DFT results

crystal, symmetry, method, radius of the exciton by the Wannier-Mott model [Å], binding energy of the exciton by the Wannier-Mott model [eV]
K2Mg3SiAs4, C222, the Wannier-Mott model (on r2SCAN's masses and permittivity), 11.2, 0.099